Calculated properties

Formula, Symmetry, System, Theory, Remark, Electron affinity [eV], observed
Au4Si, -, "(110) film, about 8 Å thick, with Cu for the outermost Au", optB88-vdW, -, 5.0, -
Ga2BP3, No. 156, "(11-20) face, 7.3-Å-thick slab", TM, -, 4.4, -
ordered BiSbS1.5Te1.5, No. 6, "sheet, 2 layers thick", rVV10, -, 4.9, -
MgHgTe2, P3m1, "(11-20) surface, 6.9 Å film", SCAN, -, 3.8, -
Ba3SiI2, No. 70, "(010) face, 10.4-Å-thick slab", HSE06, -, 2.0, -
GdCuO2, R-3m, "(11-20) surface, 3.6 Å film", PBEsol, -, 2.6, -
magnesium tin nitride, -, "(100) film, ~9 Å thick ({10-10} of the parent hexagonal lattice), outermost Sn replaced by Si", HSE06, -, 3.5, -
PtOF2, -, sheet, LDA, -, 8.3, -
BaCdBiF, -, "(100) film, thickness t ≈ 9 Å (ordered-cell indices), Sb substitution at the outermost Bi sites", HISS, -, 2.0, -
PbClI, P4/nmm, "(100) surface, 9.5 Å film", LDA, -, 4.2, -
MgAg2TiS4, No. 82, "(100) face, 14.1-Å-thick slab", PBEsol, -, 5.0, -
KNa2Sb, No. 225, "(110) face, 13.6-Å-thick slab", rev-vdW-DF2, -, 3.1, "KNa2Sb (cubic, Fm-3m): electron affinity = 1 eV (p-type)"
KO3I, No. 11, "(010) face, 6.4-Å-thick slab", PBEsol, -, 2.6, -
ordered Cd0.75Zn0.25S0.5Se0.5, No. 38, "(010) face, 10.5-Å-thick slab", HSE06, -, 3.6, -
ordered W0.4Mo0.6S1.8Se0.2, -, sheet, r²SCAN, doubtful, 4.2, -
ordered In0.2Al0.8P0.4As0.6, No. 44, "(100) face, 8.0-Å-thick slab", PBEsol, -, 4.3, -
ordered Cd0.8Hg0.2S0.6Se0.4, No. 160, "(010) face, 6.3-Å-thick slab", HSE06, -, 3.9, -
ordered PbSe0.5Te0.5, No. 141, "(100) face, 9.4-Å-thick slab", LDA, -, 4.2, -
Sr2TeBr2, R-3m, "sheet, 1 layer", HSEsol+SOC, -, 2.7, -
ordered Sc2S2.5Se0.5, No. 12, "(010) face, 5.5-Å-thick slab", N12-SX, -, 4.1, -
CsRbPdSe2, No. 44, "(100) face, 7.6-Å-thick slab", r²SCAN, -, 2.2, -
BTO, No. 15, "(001) face, 5.9-Å-thick slab", r2SCAN+D3(BJ)-ATM, -, 1.4, BaTiO3 (P4mm): electron affinity = 3.82 eV
AgBS2, P21, "(100) surface, 13.0 Å film", LDA, -, 4.5, -
lanthanum titanium trioxide, No. 12, "(001) face, 17.5-Å-thick slab", HSE06, -, 2.6, -
HfSn4SSe9, No. 8, "sheet, 1 monolayer", rVV10, doubtful, 5.8, -
AgVF6, No. 12, "(100) face, 11.8-Å-thick slab", PBEsol, -, 6.4, -
K2ThAu2Te4, No. 12, "(100) face, 8.1-Å-thick slab", PBEsol, -, 3.9, -
Cs2Rb2HgBi2, No. 166, "(11-20) face, 6.4-Å-thick slab", PBEsol, -, 1.6, -
KSnFBr2, No. 11, "sheet, 2 layers thick", HSE12s, -, 2.7, -
HgGe2S2, No. 166, "(11-20) face, 5.4-Å-thick slab", r²SCAN, -, 4.2, -
1T-vanadium(II) bromide, -, "sheet, 2 layers thick", rVV10, not the ground state, 3.5, -
InGaSSe, Pmn21, "(100) surface, 3.9 Å film", HISS, -, 4.2, -